Simulation summary

* triclinic Ge4Se3S [No. 2]: DFT (LDA) E_f -0.26 eV atom⁻¹
* tetragonal nickel copper arsenide (NiCu3As2) [No. 115]: SCAN (remark: doubtful: it includes the strain energy of another functional's geometry) E_f -0.09 eV atom⁻¹
* orthorhombic indium gallium aluminum phosphide (In3Ga2AlP6) [No. 21]: DFT-PBE (remark: doubtful: it includes the strain energy of another functional's geometry) E_f -0.35 eV atom⁻¹
* TiMo2SnS8 [C2/m]: DFT-PBEsol E_f -0.74 eV atom⁻¹